When a neutral Se antisite on the Au site (2-fold site) in monoclinic ScAuOSe (P2$_{1}$, no. 4) (32-site supercell, all Δμ = 0 relative to the elemental phases) is calculated with hybrid DFT (HSE06) (remark: doubtful: it includes the strain energy of another functional's geometry), the formation enthalpy is 1.12 eV. When a neutral Al antisite on the La site in tetragonal La$_{2}$Au$_{3}$GaAl$_{4}$ (P$\bar{4}$m2, no. 115) (30-site supercell, all Δμ = 0 relative to the elemental phases) is calculated with PET-OMat-S (machine-learned potential), the formation enthalpy is 3.34 eV. When a neutral Ag antisite on the Ga site in orthorhombic SrAg$_{2}$GaSn (Imm2, no. 44) (25-site supercell, all Δμ = 0 relative to the elemental phases) is calculated with SevenNet-0 (machine-learned potential), the formation enthalpy is 0.62 eV. When the neutral H interstitial in monoclinic Be$_{2}$La$_{2}$O$_{5}$ (C2/c, no. 15) (36-site supercell, all Δμ = 0 relative to the elemental phases) is calculated with hybrid DFT (HSE06), the formation enthalpy is 2.23 eV. When a neutral vacant Al site (site 1 of 4) in trigonal Sr$_{3}$CaAl$_{8}$ (P3m1, no. 156) (36-site supercell, all Δμ = 0 relative to the elemental phases) is calculated with DFT (LDA) (remark: doubtful: it includes the strain energy of another functional's geometry), the formation enthalpy is 1.45 eV. When a neutral Fe vacancy in Ti4FeZn (P4/mmm) (24-atom cell, from the pure elements) is calculated with MACE-MPA-0 (machine-learned potential), the formation enthalpy is 1.41 eV. When the neutral O interstitial in orthorhombic La$_{3}$Zn$_{2}$Sn$_{2}$ (Immm, no. 71) (35-site supercell, all Δμ = 0 relative to the elemental phases) is calculated with r²SCAN+D3(BJ), the formation enthalpy is -5.08 eV. We ran hybrid DFT (HSE06) on a neutral vacant Pt site (4-fold site) in tetragonal Ca$_{2}$Pt$_{3}$AlGe$_{4}$ (P$\bar{4}$m2, no. 115) (30-site supercell, all Δμ = 0 relative to the elemental phases) (remark: doubtful: it includes the strain energy of another functional's geometry) and found that its formation enthalpy is 2.23 eV. When a neutral vacant Ga site (next to 8 Ta) in hexagonal Ta$_{6}$Ga$_{5}$ (P6$_{3}$/mmc, no. 194) (44-atom simulation cell, Ta-rich chemical potentials) is calculated with DFT (PBEsol), the formation enthalpy is 2.52 eV. When a neutral Mo-on-Sn antisite (site 1 of 2) in NbMoSn2S8 (Pmm2) (24-atom cell, from the pure elements) is calculated with MACE-MPA-0 (machine-learned potential) (remark: doubtful: it includes the strain energy of another functional's geometry), the formation enthalpy is -1.94 eV. When a neutral Si antisite on the Cu site in trigonal Ca$_{2}$Ni$_{3}$CuSi$_{2}$ (P3m1, no. 156) (32-site supercell, all Δμ = 0 relative to the elemental phases) is calculated with hybrid DFT (HSE06) (remark: doubtful: it includes the strain energy of another functional's geometry), the formation enthalpy is -0.63 eV. When the neutral C interstitial in tetragonal RuNi$_{4}$ (I4/m, no. 87) (30-atom simulation cell, Ru-rich chemical potentials) is calculated with r²SCAN+rVV10, the formation enthalpy is 0.79 eV. We ran hybrid DFT (HSE06) on a neutral N vacancy (next to 1 Ge and 3 Si) in SnGe2Si3N8 (R-3m) (28-atom cell, from the pure elements) (remark: doubtful: it includes the strain energy of another functional's geometry) and found that its formation enthalpy is 4.07 eV. We ran DFT (r2SCAN) on a neutral vacant As site (site 1 of 3) in tetragonal La$_{2}$AgCu$_{3}$As$_{4}$ (P$\bar{4}$m2, no. 115) (30-site supercell, all Δμ = 0 relative to the elemental phases) and found that its formation enthalpy is 0.57 eV. We ran DFT (PBEsol) on a neutral K vacancy in KBe4As3 (P4/mmm) (32-atom cell, from the pure elements) and found that its formation enthalpy is 1.88 eV. We ran PET-OMAD-S (machine-learned potential) on a neutral vacant N site (next to 2 Al) in monoclinic In$_{2}$Al$_{3}$N$_{5}$ (C2, no. 5) (30-site supercell, all Δμ = 0 relative to the elemental phases) and found that its formation enthalpy is 2.55 eV. When the point defect V_Na^0 (site 1 of 2) in Na2ScCrSe4 (P2/m, No. 10) (32-atom cell, from the pure elements) is calculated with MACE-MPA-0 (machine-learned potential), the formation enthalpy is 1.81 eV. We ran DFT (LDA) on a neutral vacant S site (site 4 of 7) in rhombohedral Nb$_{3}$MoS$_{7}$Se (R3m, no. 160) (36-site supercell, all Δμ = 0 relative to the elemental phases) (remark: doubtful: it includes the strain energy of another functional's geometry) and found that its formation enthalpy is 2.71 eV. We ran DFT (r2SCAN) on the neutral H interstitial in hexagonal AgCu$_{6}$In (P$\bar{6}$m2, no. 187) (24-site supercell, all Δμ = 0 relative to the elemental phases) and found that its formation enthalpy is 0.37 eV. We ran DFT (LDA) on a neutral vacant Y site (next to 12 Co and 4 Y) in rhombohedral MgY$_{3}$Co$_{8}$ (R3m, no. 160) (36-site supercell, all Δμ = 0 relative to the elemental phases) (remark: doubtful: it includes the strain energy of another functional's geometry) and found that its formation enthalpy is 2.53 eV. When a neutral Pd antisite on the Br site in tetragonal Rb$_{2}$PdBr$_{4}$Cl$_{2}$ (I4/mmm, no. 139) (36-site supercell, all Δμ = 0 relative to the elemental phases) is calculated with r²SCAN+D3(BJ) (remark: doubtful), the formation enthalpy is 0.75 eV. We ran DFT (LDA) on a neutral Sc vacancy (site 1 of 2) in Sc4InBiN2 (P-6m2) (32-atom cell, from the pure elements) (remark: doubtful: it includes the strain energy of another functional's geometry) and found that its formation enthalpy is 2.97 eV. We ran mBEEF on a neutral Te self-interstitial in monoclinic Li$_{2}$YBiTe$_{4}$ (P2/m, no. 10) (32-site supercell, all Δμ = 0 relative to the elemental phases) (remark: doubtful: it includes the strain energy of another functional's geometry) and found that its formation enthalpy is 1.32 eV. We ran LAK on the neutral O interstitial in trigonal MgCdHg$_{2}$Se$_{4}$ (P3m1, no. 156) (32-site supercell, all Δμ = 0 relative to the elemental phases) (remark: doubtful: it includes the strain energy of another functional's geometry) and found that its formation enthalpy is -0.87 eV.